First-principles data

We ran RPBE ΔSCF on r2SCAN+rVV10 geometries on a Mo atom (in Cl4Mo; bonded to 4 Cl, and to Si of the surface) of reacted MoCl5 (split into Cl4Mo (on Ni and Si) and Cl (on Si)) on clean NiSi(010) surface (indexed in Pnma with b as the shortest axis) (areal coverage of 0.89 per square nanometer) (remark: not checked against measurements; the thin slab distorts; the surface is metastable, as it has a lower form; other products may be lower; about the mean of a spin-split line; less sure for a transition metal in a compound) and found that its core-level Mo 3d5/2 binding-energy shift (relative to Mo bonded to 6 C in gaseous hexacarbonylmolybdenum, after adding the adsorbate-free surface's work function) is -2.28 eV.
We ran r²SCAN on wurtzite AlN doped with 16.7% Y on the cation sites ((0001) layer biaxially strained by +3%, one quasi-random Al40Y8N48 structure, one polar domain) (remark: the same calculation in r2SCAN+rVV10 missed its lab check) and found that its piezoelectric constant d33,f of a clamped film (along its normal) is 9.44 pm/V.
We ran transition-state theory on RPBE with PBEsol's prefactor on an isolated Cu adatom on two pseudomorphic Ni layers grown on Cu(111) (remark: not checked against measurements; the added element's arrangement is assumed; only a scale, as the barrier is under 3 kT) and found that its rate per path of hopping in the easiest direction (25 °C) is 1.6e+11 s⁻¹, its rate per path of hopping in the easiest direction (100 °C) is 2.7e+11 s⁻¹, its rate per path of hopping in the easiest direction (250 °C) is 4.8e+11 s⁻¹ and its rate per path of hopping in the easiest direction (400 °C) is 6.7e+11 s⁻¹.
We ran r2SCAN-D4//ωB97X-D3(BJ) on the gas-phase dissociative electron attachment e⁻ + SiF3(hfac) → SiF3⁻ + hfac (hfac: hexafluoroacetylacetonato) (remark: not checked against measurements) and found that its thermochemical threshold energy at 0 K is 2.26 eV.
When gaseous MoCp2 (name: bis(cyclopentadienyl)molybdenum) is calculated with PBE0-D3(BJ)//ωB97X-D3(BJ) (remark: not checked against measurements), the adiabatic electron affinity is 0.49 eV and the anion vertical detachment energy is 0.56 eV.
When the gas-phase reaction GaH2(OiPr) → GaH3 + Me2CO is calculated with PBE0-D3(BJ) (remark: not checked against measurements; the saddle lies below the separated products), the activation enthalpy at 298 K (one step) is 104.5 kJ/mol and the activation entropy at 298 K and 1 bar (one step) is -10 J/(mol K).
We ran r2SCAN+rVV10//rev-vdW-DF2 on SiHCH2CHCH2(ads) → CH2CHCH2(ads) + SiH(ads) on NiSi2(111) with Si termination (remark: the same calculation in rev-vdW-DF2 missed its lab check; no saddle, as the path falls straight to the products) and found that its energy of the proposed path's top above the adsorbed reactant is 0.70 eV.
We ran rev-vdW-DF2//r2SCAN+rVV10 on InMe3 adsorbed on Ge(100)-(2×1), with one Cl on each dimer atom (associative (non-dissociative) adsorption at 0.78 nm⁻²) (remark: not checked against measurements; at best metastable, as a reacted form is lower in r2SCAN+rVV10) and found that its adsorption energy (negative if bound) is -0.35 eV.
We ran r2SCAN+rVV10 on a shorted capacitor of polar (Pca21) Hf0.5Zr0.5O2 (001) on Ti-ended TiN(111) and under W(110) (8 cation planes thick, ordered alloy, rock-salt TiN and bcc W strained to fit the film, abrupt single-domain model, polarization counted from cubic fluorite, polarized away from the top interface) (remark: not checked against measurements; the film became distorted at an interface) and found that its out-of-plane zero-field polarization of the structure in the film's middle (counted from cubic fluorite) is 44.9 μC/cm², its electric displacement field in the film's middle is 42.6 μC/cm², its out-of-plane strain in the film's middle (relative to the bulk at the same in-plane lattice) is 0.3 % and its mean out-of-plane polar cation-anion offset in the bulk is 0.29 Å.
We ran r2SCAN-D4/SMD//B3LYP-D4 on the hydrolysis of the Si–Br bond of SiH3-Br in water (pure water, 3 explicit water molecules added, via the associative pathway) (remark: this method missed its lab check; the change with temperature is unreliable; rough, as its top isn't a saddle) and found that its log10 of the Eyring rate per bond in s⁻¹ (80 °C, in pure water) is 9.0 and its log10 of the Eyring rate per bond in s⁻¹ (160 °C, in pure water) is 8.7.
When the reaction Cl* + H* → HCl(g) (recombinative desorption) at neighbouring atoms of two dimers in one row (Si-Cl and Si-H) on Si (001) (2x1, otherwise H-covered, dimer partner of first atom: 1 C) (2.36 nm² simulation cell) is calculated with HSE06-D3(BJ)//r2SCAN+rVV10 with a CCSD(T) cluster correction (remark: r2SCAN+rVV10 missed its lab check on barriers; a state with two lone dangling bonds may have a lower, spin-polarized form; the saddle may be that of another motion), the activation barrier is 3.29 eV and the reverse barrier (from the adsorbed products) is 0.07 eV.
We ran r²SCAN on an O atom (bonded to 4 In; 3.40 Å from the defect) at an O vacancy holding one H (charge +1; as H on metal; the missing O was bonded to 3 In and 1 Zn; nearest metals In at 2.0 Å, Zn at 2.5 Å, In at 2.6 Å, In at 2.8 Å and In at 3.0 Å) in amorphous In-Zn-O with In:Zn = 5:1 (remark: such values missed their lab check; a learned potential made the glass) and found that its quadrupole coupling C_Q of ¹⁷O is 3.47 MHz and its field-gradient asymmetry η is 0.60.
When Be on Ga's site in beta-Ga2O3 in C2/m (on the 4i site with 4 O neighbours at a mean 1.85 Å) is calculated with DD-RSH-CAM (remark: this method missed its lab check), the highest stable charge is 3 e and the lowest stable charge is -1 e.
When the reaction SiCl2F* → SiClF* + Cl* on Si-terminated TaSi2(10-12) is calculated with harmonic transition-state theory on RPBE//rev-vdW-DF2, the log10 of the forward rate constant in s⁻¹ (200 °C) is 9.6, the log10 of the forward rate constant in s⁻¹ (300 °C) is 10.2, the log10 of the forward rate constant in s⁻¹ (400 °C) is 10.6 and the log10 of the backward rate constant in s⁻¹ (300 °C, per site at unit coverages) is 9.3.
When D022 Al3V (D0_22 structure) is calculated with r²SCAN (remark: not checked against measurements), the Fermi surface area summed over both spins is 3.39 Å⁻², the mean Fermi velocity is 2.69 ×10⁵ m/s and the density of states at the Fermi level is 0.196 states/(eV atom).
When Al(iPr-amd) adsorbed on Co(0001) (iPr-amd: N,N'-diisopropylacetamidinate) is calculated with rev-vdW-DF2, the net Bader charge on the adsorbate is 0.99 e, the work function change on adsorption (one adsorbate per 1.33 nm²) is -1.37 eV and the highest harmonic wavenumber of the adsorbate is 3087 cm-1.